First-principles data

## Fe3Co4Ge (space group P4/mmm)
the RPA on formation and cohesion (on r2SCAN's orbitals) results
remark: from ferromagnetic hcp Co
E_f (RPA): -0.13 eV per atom

## As2Ti (space group Pnnm)
r2SCAN meta-GGA results
computed band gap: 0.00 eV

## Al2CuLi2 (space group R-3m)
r2SCAN meta-GGA results
ρ_calc: 3.19 g/cm3
energy above the convex hull of competing phases: -23 meV/atom
cohesive energy (E_coh): 3.10 eV per atom
DOS at EF: 0.16 per eV per atom

## Ba3In2O6 (space group I4/mmm)
the study of doping limits (r2SCAN, against HSE06's band edges) results
n-type doping limit below the CBM: -0.29 eV
p-type doping limit above the VBM: 0.50 eV
minimum of the electron and hole doping limits: -0.29 eV

## HfTi2AlN (space group Cmcm), interstitial He
r2SCAN meta-GGA results
net spin moment change of the simulation cell after inserting one helium atom: 0.00 Bohr magnetons

## K3Mn2O8 (space group P21/m)
HSE06 hybrid DFT results
computed smallest direct gap: 1.21 eV
ρ_calc: 2.79 g/cm3
energy above the convex hull of competing phases: 122 meV/atom

## Ir2Si2Th (space group I4/mmm)
r2SCAN meta-GGA results
bulk modulus: 200 GPa

## Heusler Co2MnGa (space group Fm-3m)
r2SCAN meta-GGA results
average volume per atom: 11.4 Å^3/atom

## BaO2·8H2O (space group C2/c)
r2SCAN meta-GGA results
ρ_calc: 2.21 g/cm3
energy above the convex hull of competing phases: 13 meV/atom
cohesive energy (E_coh): 3.68 eV per atom
expt.: BaO2(H2O)8 (hexagonal): density = 2.292 g/cm³ (298 K)

## BiInTe (space group P-3m1)
HSE06 hybrid DFT results
net magnetic moment μ: 0.00 Bohr magnetons per atom

## FeIrO4 (space group I41md)
r2SCAN meta-GGA results
elastic shear modulus: 86 GPa
elastic modulus (E): 230 GPa

## S2TeZn3 (space group Cc), Li interstitial defect
a hydrogen-like model (on r2SCAN's band mass) results
remark: a hydrogen-like estimate
depth of the donor charge transition level from the CBM: 0.03 eV
depth of the defect's deepest level from the nearer band edge: 0.03 eV

## In2GeS4 (space group C2/m)
evGW0 results
computed band gap: 1.29 eV

## ordered Cd0.4Zn0.6S (space group R3m), neutral vacant Cd site
r2SCAN+rVV10 results
total magnetic moment change ΔM upon vacancy formation: 0.00 Bohr magnetons

## (10-11) Mg2Sb2Sr surface (space group P-3m1)
r2SCAN meta-GGA results
ionisation energy: 4.01 eV

## La2Rh5B4 (space group Fmmm), (010) surface
RPBE results
ΔE_CO* (RPBE): -2.143 eV